Computed values

With r²SCAN, we obtain for an O atom (bonded to 1 In and 3 Zn; 2.28 Å from the defect) at an O vacancy (charge +2; the missing O was bonded to 4 Zn; nearest metals Zn at 1.5 Å, Zn at 1.9 Å, Zn at 2.8 Å, Zn at 2.9 Å and Zn at 3.0 Å) in a-In-Zn-O (cation ratio In:Zn = 1:3) (remark: such values missed their lab check; a learned potential made the glass; includes a lasting rearrangement of the glass; the sign means little, as η is near 1) a C_Q (e²qQ/h) of ¹⁷O of 3.55 MHz and an EFG asymmetry parameter η of 0.98.
With r2SCAN-D4/SMD//B3LYP-D4, we obtain for the aqueous cleavage of the Si-N bond of Si(OSiH3)2(NH2)-NHSiH3 (a cluster model of silicon oxynitride) by H2F3⁻ (3 further explicit waters, etchant at 1 mol/L, associative path) (remark: this method missed its lab check; the change with temperature is unreliable; probably overstates the barrier, as another protonated group would leave first; ωB97M-V's Si-N barriers are far below those from measured etch rates) a log10 of the per-bond transition state theory rate in s⁻¹ at 80 °C in 1 M etchant of 5.5.
With r2SCAN+rVV10//rev-vdW-DF2, we obtain for NH₂ on Mo(321) with 10.8 preadsorbed F atoms per nm² (supercell area of 1.11 nm²) (remark: the same calculation in rev-vdW-DF2 missed its lab check on clean surfaces) a formation energy ΔE_f with respect to gaseous NH₃ and H₂ of -0.83 eV and an adsorption energy penalty vs. the clean surface (positive = weaker binding) of 1.04 eV.
With r²SCAN, we obtain for a free-standing 1.88 nm thick (112) film of Al3Hf [I4/mmm] (D022 structure, 8 atomic layers, 300 K, current along [1-10]) (remark: not checked against measurements) a Sharvin conductance per width G_Sh/W at a Fermi-level offset of -0.2 eV of 7.68 G₀/nm, a Sharvin conductance per width G_Sh/W at a Fermi-level offset of -0.1 eV of 7.28 G₀/nm, a Sharvin conductance per width G_Sh/W at a Fermi-level offset of +0.1 eV of 7.25 G₀/nm and a Sharvin conductance per width G_Sh/W at a Fermi-level offset of +0.2 eV of 6.72 G₀/nm.
Calculations on bismuth substituting for aluminum in AlGaSb₂ [P4̄m2, No. 115] (alloy with ordered site occupancies) with HSE06 yield a zero-phonon energy for hole capture at a centre of charge 0 of 0.59 eV, a d_FC (hole capture, initial charge state 0) of 0.08 eV, an emission peak energy for radiative hole capture in charge state 0 of 0.51 eV and a luminescence band width at 300 K for capture of a hole by the defect with charge 0 of 0.15 eV.
Calculations on a pair made of an oxygen-site vacancy and aluminum substituting for yttrium in cubic yttria [Ia3̄, No. 206] (charge -1, spin 1/2, on the Y site with 6 O at a mean 2.28 Å, about C1 symmetry, nucleus: Al with 2 O at 1.80 to 1.81 Å, part of the defect, 3.31 Å from the atom with the most spin) with DD-PBE0 on HSE06 geometries (remark: the isotropic part lacks core polarization) yield a ²⁷Al Fermi contact coupling A_iso of -119 MHz and an axial part b of the aluminum-27 hyperfine interaction (A∥ = A_iso + 2b) of 16.8 MHz.
With r²SCAN, we obtain for an O atom (neighbours Ga at 1.80 Å (which has 4 O), In at 2.05 Å (5 O), In at 2.21 Å (6 O)) in a-In-Ga-O (cation ratio In:Ga = 1:1) (quenched, defect-free, sample ID 8) (remark: not checked against measurements; a learned potential made the glass) an O 1s XPS binding energy shift (initial-state approximation) referenced to the mean of all O sites in the defect-free film of -0.10 eV.
Calculations on (N₂)_i in amorphous In–Ga–Zn–O (In:Ga:Zn = 1:3:2) (averaged over sites bordering voids) with HSE06 (remark: a learned potential made the glass; not checked against measurements; a lower hop is often missed; one hop doesn't show how mobile it is) yield a lowest single-hop migration barrier of N₂ in charge state 0 of 1.76 eV.
With transition-state theory with Eckart tunneling on r2SCAN-D4//ωB97X-D3(BJ), we obtain for the gas-phase ligand exchange Ta(N(CH₃)₂)5 + SiH₂Cl₂ → TaH(N(CH₃)₂)4 + SiHCl₂N(CH₃)₂ (remark: not checked against measurements; overstated, as the saddle lies below the reactants) a log₁₀ of the second-order rate constant (cm³ molecule⁻¹ s⁻¹) in the infinite-pressure limit at 100 °C of -20.4, a log₁₀ of the second-order rate constant (cm³ molecule⁻¹ s⁻¹) in the infinite-pressure limit at 200 °C of -19.8, a log₁₀ of the second-order rate constant (cm³ molecule⁻¹ s⁻¹) in the infinite-pressure limit at 300 °C of -19.4 and a log₁₀ of the second-order rate constant (cm³ molecule⁻¹ s⁻¹) in the infinite-pressure limit at 400 °C of -19.1.
With r2SCAN on HSE06 geometries, we obtain for a pair made of lanthanum substituting for hafnium and fluorine substituting for oxygen in ferroelectric orthorhombic hafnia (charge -1, spin 1/2, on the O site with 3 Hf at a mean 2.10 Å, about C1 symmetry, nucleus: Hf with 7 O at 2.03 to 2.26 Å, 5.74 Å from the atom with the most spin) (remark: hardly checked against measurements for such a metal; this charge is never the stable one; the electron may be partly the host's own; the orbital term is left out, and may be large; the isotropic part lacks core polarization) a ¹⁷⁷Hf isotropic hyperfine parameter a_iso of 14.6 MHz and a ¹⁷⁷Hf anisotropic hyperfine parameter b (A∥ = a + 2b) of 0.38 MHz.
With HSE06, we obtain for a pair made of a nitrogen-on-boron antisite defect and aluminum substituting for boron in hexagonal boron nitride (at the measured lattice, charge -1, spin 1/2, about C1 symmetry, nucleus: N with 2 B at 1.41 to 1.42 Å and 1 Al at 1.80 Å, 3.6 Å from the atom with the most spin) (remark: this charge is never the stable one; a lower, rearranged state exists) a smallest-magnitude principal value of the ¹⁴N hyperfine tensor of 3.19 MHz, an intermediate-magnitude principal value of the ¹⁴N hyperfine tensor of 3.24 MHz, a largest-magnitude principal component of the nitrogen-14 hyperfine interaction of 4.79 MHz and a core polarisation term of the ¹⁴N isotropic HFCC of -0.30 MHz.
With RPBE, we obtain for Ta substituting for Rh at the Σ3 (111)[11̄0] symmetric tilt grain boundary in RhAl with the CsCl structure (1 solute atom per 0.61 nm²) (remark: not checked against measurements; the fracture surfaces are metastable) a free-surface minus interface segregation energy per solute atom (Rice-Wang, negative = embrittling), with the most stable site on either fracture surface of -0.59 eV.
With RPBE on rescaled PBEsol geometries, we obtain for a free-standing 3 nm thick (111) film of Ni (nickel) [Fm3̄m, No. 225] (at 300 K, for charge transport in the [12̄1] direction in a slab of 15 atomic planes) (remark: not checked against measurements) a Sharvin conductance per width G_Sh/W at a Fermi-level offset of -0.2 eV of 56.4 G₀/nm, a Sharvin conductance per width G_Sh/W at a Fermi-level offset of -0.1 eV of 57.2 G₀/nm, a Sharvin conductance per width G_Sh/W at a Fermi-level offset of +0.1 eV of 59.6 G₀/nm and a Sharvin conductance per width G_Sh/W at a Fermi-level offset of +0.2 eV of 52.8 G₀/nm.
Calculations on thermal (plasma-free) ALD of W on W(110), WOF₄ + B₂H₆ chemistry (doses: 10 Pa for 2 s then 100 Pa for 10 s, with 5 s purges) with a mean-field microkinetic model on RPBE//rev-vdW-DF2 (worse than guessing on published processes) (remark: this model missed its lab check; saturation is unsure, as dense layers rebuild the surface; self-limited growth, with solid WB favoured) yield a net growth per cycle (GPC) of W at 200 °C of 2.1 atoms/nm².
Calculations on the band of the skeletal bend at N bonded to two C and two Ru (mixed with the antisymmetric Ru-N stretch of N bonded to two C and two Ru; skeletal bend at Ru bonded to N and 9 Ru; the lower in wavenumber of 2 such; one mode per cell) at the reacting site after the step SiMe3* → SiMe2* + Me* (earlier: SiMe3(NMe2) dissociates at its bond to NMe2) on Ru(0001) with no preadsorbed species (1.0 nm² surface cell) with PBEsol (remark: not checked against measurements; the product may have lower forms) yield an IR intensity per cell from the dynamic dipole normal to the surface of 0.1 km/mol.
With HSE06 on r2SCAN geometries, we obtain for an O atom (bonded to 4 In; 3.43 Å from the defect) at an O vacancy holding one H (charge -1; as H on metal; the missing O was bonded to 3 In; nearest metals In at 1.4 Å, In at 2.2 Å, In at 2.6 Å, In at 3.6 Å and Ga at 3.8 Å) in amorphous InGaZnO_x (In/Ga/Zn molar ratio 4/1/1) (remark: such values missed their lab check; a learned potential made the glass; metals trap two of the electrons, and in HSE06 such forms are almost never as stable as charge +1; includes a lasting rearrangement of the glass) a C_Q (e²qQ/h) of ¹⁷O of -1.28 MHz.